Simulation summary

Crystal, Symmetry, System, Theory, Remark, Result
wurtzite AlN, P63mc, "Li on Al's site, charge +1, spin 3/2, about C3v symmetry, nucleus: N with 3 Al at 1.89 to 1.92 Å and 1 Li at 2.09 Å, with the most spin, mean of 3 alike", r²SCAN on HSE06 geometries, in a test radical the isotropic part was over 25% off the all-electron value, ¹⁴N isotropic hyperfine coupling constant 12.7 MHz; axial part b of the ¹⁴N hyperfine interaction (A∥ = a_iso + 2b) 10.5 MHz
reaction Ti(NH2)Cp2* → Ti(NH2)(Cp)* + (Cp)* on N/Ti-terminated TiN(100), -, -, rev-vdW-DF2, -, "Ti–C distance in the transition state, breaking bond 3.07 Å; magnitude of the imaginary frequency at the transition state in the rigid-slab approximation 94 cm^-1; net QTAIM charge on the adsorbate in the transition state -0.40 e; ZPE correction to the forward barrier -0.01 eV"
interstitial H near the interface of HfO2 on Ge(001), -, "0.5 Å into the Ge from interface 2, the lower (001) face of Ge against HfO2, bonded to 1 O at charge +1, bonded to 1 O at charge -1, Fermi level at the VBM of Ge, against H2 molecules", DFT-r2SCAN, one site in one model; not checked against measurements, E^f (q = 0) 1.65 eV
beta-Ga2O3, "C2/m, No. 12", "Se(O) center, off-site Se on a threefold O site with two octahedral Ga neighbors, q = +2, 1×10²⁰ cm⁻³ defects, no phonon scattering by free carriers, averaged over crystal directions", HSE06 (partly with r²SCAN force constants) + T-matrix and Boltzmann transport, "the same calculation in r2SCAN missed its lab check on dopants that give free carriers; the defect's scattering is probably a little low; probably a little high, from the phonon mesh", suppression of the phonon thermal conductivity at 300 K 26 %; 300 K thermal resistivity rise due to defects 22 m K/kW
gaseous MoH(Si(OH)3)Cp2, -, -, ωB97X-D3(BJ), -, dipole moment μ 1.68 D
α-Al2O3, R-3c, "Ta on Al's site, charge -3, spin 1/2, about C1 symmetry, nucleus: Al with 3 O at 1.83 to 1.93 Å, 2.54 Å from the atom with the most spin", PBEsol on HSE06 geometries, this charge is never the stable one, ²⁷Al CQ 10.5 MHz; Voronoi atomic spin population ρ 0.011 electrons
Cl at the symmetric Σ5 (310)[001] tilt GB in W (bcc), -, "dopant on W site, 3.15 dopant atoms/nm²", PBEsol + Landauer transport, the same calculation in r2SCAN missed its lab check on pure metals' clean boundaries; the solute changed the boundary's structure; may not be converged, increase in resistance-area product over the clean boundary 0.41 fΩ m²; Sharvin-corrected specific resistance 1.44 fΩ m²; mean reflection coefficient for electrons 57.8 %; area-normalized Landauer conductance 0.4018 ×10¹⁵ S/m²
α-quartz SiO2, -, "O(i)–Hf(Si) pair, global-minimum configuration found for each charge state", DFT-r2SCAN, not checked against measurements, "P_min (q = 0), lowest principal value of the elastic dipole tensor Pij (P > 0 for expansion) 2.3 eV; median of the three elastic dipole tensor eigenvalues for the defect with charge 0 (positive when the crystal tends to expand) 8.4 eV; largest principal value of the elastic dipole tensor in charge state 0 (positive for lattice expansion) 10.2 eV"
an O vacancy with added N near the interface of amorphous SiO2 on amorphous InGaZnO4, -, 5.6 Å into the amorphous SiO2 from interface 1, DFT-HSE06, one site in one model; this method missed its lab check, "isotropic 14N hyperfine splitting constant of the atom bearing the most spin density, in the 0 charge state 24.5 MHz"
m-HfO2, -, "Nb(Hf)–Lu(Hf) pair, charge -1, spin 1/2, about C1 symmetry, nucleus: O with 1 Nb at 2.02 Å and 2 Hf at 2.07 to 2.12 Å, 2.02 Å from the atom with the most spin", r²SCAN on HSE06 geometries, in a test radical the isotropic part was over 25% off the all-electron value, isotropic hyperfine parameter a for ¹⁷O 0.00 MHz; ¹⁷O anisotropic HFCC A_aniso (A∥ = A_iso + 2A_aniso) -3.51 MHz
interstitial O near the a-ZrO2/a-Al2O3 interface, -, "interface 1, 2.7 Å into a-ZrO2, bonds to 1 Al + 1 O (q = +2) and to 3 Al (q = -2), Fermi energy at the top of the a-ZrO2 valence band, relative to O2 molecules", DFT-r2SCAN, one site in one model; the defect moves or rebonds away from this site; not checked against measurements, E^f (q = 0) 0.83 eV
InGaZnO4, "P2/m, No. 10", "F(i)–Li(Zn) pair, cation-ordered structure, total magnetic moment 1 μB for q = -1 and 0 μB for q = -2", DFT-HSE06, the pair isn't bound at some charges; such values missed their lab check, "reorganisation energy λ for q = -1, starting at the q = -2 equilibrium geometry 1.06 eV; Huang–Rhys factor in charge state -1, starting from the geometry of charge state -2 36; effective vibrational quantum ħΩ at charge -1 along the generalized coordinate Q between charge states -1 and -2 24 meV; reorganisation energy λ for q = -2, starting at the q = -1 equilibrium geometry 1.57 eV; Huang–Rhys factor in charge state -2, starting from the geometry of charge state -1 50; effective vibrational quantum ħΩ at charge -2 along the generalized coordinate Q between charge states -1 and -2 28 meV"
bare Mo(110), -, "surface Mo atom (bonded to 10 Mo, and to Co of the adsorbate; level with the adsorbate-free surface's top heavy atom; one of 4 alike) beside the adsorbed product of the step CoCp2 → Co(C5H5)* + C5H5*, coverage 0.89 per nm²", r²SCAN ΔSCF on r²SCAN+rVV10 geometries, "its lab check passed, but had no case like this; the product may have lower forms", "Mo 3d5/2 core-level binding energy (CLBE, Fermi-level reference, aligned to one measured peak) 227.73 eV; Mo 3d5/2 relative binding energy (substrate line set to zero) -0.16 eV; initial-state term of ΔEB(Mo 3d5/2) relative to the substrate line -0.05 eV; screening component of the substrate-referenced molybdenum 3d5/2 binding-energy shift -0.11 eV"
shorted FeCAP made of (001)-oriented Pca21 HfO2 and Mo(110) electrodes, -, "8 cation planes thick, bcc Mo strained to fit the film, abrupt single-domain model, polarization counted from cubic fluorite, with 1 O removed for each outermost cation at its top interface", TASK on r²SCAN+rVV10 geometries, "not checked against measurements; such voltages were far off in lab checks, mostly with the wrong sign", built-in bias from the top-minus-bottom electron barrier difference at zero electric displacement -1.09 V
wurtzite GaN, -, "Be(i)–Fe(Ga) pair, charge +1, spin 2, about Cs symmetry, nucleus: N with 1 Be at 1.65 Å, 3 Ga at 1.98 to 2.03 Å and 1 Fe at 2.19 Å, 2.19 Å from the atom with the most spin, mean of 2 alike", PBEsol on HSE06 geometries, "the sign means little, as η is near 1", CQ(¹⁴N) -0.67 MHz
gas-phase ligand-exchange reaction TaHF4 + SiH4 → TaH2F3 + SiH3F, -, -, PBE0-D3(BJ)//ωB97X-D3(BJ), not checked against measurements, enthalpy change from reactants to products at 298 K 64.9 kJ mol⁻¹
bare Au(111) slab, -, "adsorbed product of the step SiH4 → SiH3* + H*, adsorbed at an areal density of 0.86/nm²", r²SCAN on r²SCAN+rVV10 geometries, the real surface's full reconstruction is left out; the product may have lower forms, adsorbate-modified work function 5.14 eV
attack of aqueous OH⁻ that breaks the Si–Si bond of the Si cluster model SiF3-SiF3, -, "3 extra explicit H2O, [etchant] = 1 M, associative pathway", ωB97M-V/SMD//B3LYP-D4, "this method missed its lab check; in ωB97M-V/SMD it lies below a neighboring minimum, so is no barrier from that side", "Gibbs energy of the fourth transition state relative to the separated reactants (Si-O forms and 2 H transfers, 25 °C) -104.2 kJ/mol"
HfSiO4, I41/amd, "Ti on Hf's site next to interstitial H, charge +1", DFT-r2SCAN, such values missed their lab check; the frozen core may make Si's shifts 10 to 20% too large, Si 2p binding energy shift relative to defect-free bulk in the initial-state approximation (single atom 2.9 Å from the defect centre) 0.80 eV; Si 2p binding energy shift relative to defect-free bulk in the initial-state approximation (single atom 3.7 Å from the defect centre) 0.32 eV
a-In–Ga–Zn–O with cation ratio In:Ga:Zn = 2:3:1, -, "Ga atom (bonded to 4 O; 3.53 Å from the defect) at an O vacancy (charge 0; the missing O was bonded to 3 In and 1 Ga; nearest metals In at 1.7 Å, In at 2.3 Å, Ga at 2.5 Å, Ga at 2.8 Å and In at 2.8 Å)", HSE06 on r²SCAN geometries, such values missed their lab check; a learned potential made the glass, NQCC C_Q for Ga-71 16.6 MHz
diamond cubic Si, "Fd-3m, No. 227", "F(i) center, charge state -1", r²SCAN + T-matrix, not checked against measurements, "ν_res, lowest resonant scattering frequency of phonons, sharp or broad, from phase shifts 2.9 THz"
aqueous-phase Si–N bond cleavage of Si(OSiH3)(NH2)2–NHSiH3 (silicon oxynitride cluster) by HF alongside HCl, -, "associative reaction path, 1 M etchant as a preformed complex, 3 added explicit waters", LC-ωPBE-D3(BJ)/SMD//B3LYP-D4, this method missed its lab check, "free energy of the pre-reaction complex with respect to the isolated reactants at 25 °C -32.3 kJ mol⁻¹; Gibbs activation energy ΔG‡ of TS1 measured from the separate reactants (4 H transfers with formation of the Si-F bond, 25 °C) -9.4 kJ mol⁻¹; ΔG(INT1, adduct) at 25 °C relative to separated reactants -95.2 kJ mol⁻¹; Gibbs free energy of TS2 (Si–O bond formation) relative to the separated reactants at 25 °C -63.6 kJ mol⁻¹; free energy of intermediate 2 (an adduct) with respect to the isolated reactants at 25 °C -99.2 kJ mol⁻¹; Gibbs energy ΔG of transition state 3 (involving 3 hydrogen transfers) at 25 °C referenced to the reactants at infinite separation -71.4 kJ mol⁻¹"
Si3Ge (P-4m2) with P on 1.04% of the Si sites (3.8×10²⁰ cm⁻³), -, "ordered alloy, periodic array of neutral dopants, site beside 4 Si, at the undoped r2SCAN lattice, site symmetry -42m, no spin-orbit coupling", DFT-r2SCAN, "not checked against measurements; another form is close in energy, and other methods may prefer it; the sampled k-points may miss some valleys", εF − εc 0.298 eV
amorphous In-Ga-Zn oxide (In:Ga:Zn = 2:1:3), -, "Ga atom (bonded to 4 O; 3.06 Å from the defect) at an O vacancy holding one H (charge -1; as H on metal; the missing O was bonded to 2 In, 1 Ga and 1 Zn; nearest metals In at 1.8 Å, In at 2.2 Å, Ga at 2.4 Å, Zn at 2.8 Å and Zn at 3.4 Å)", HSE06 on r²SCAN geometries, "such values missed their lab check; a learned potential made the glass; it may ionize in a larger cell; metals trap two of the electrons, and in HSE06 such forms are almost never as stable as charge +1; includes a lasting rearrangement of the glass", NQCC C_Q for Ga-71 -9.4 MHz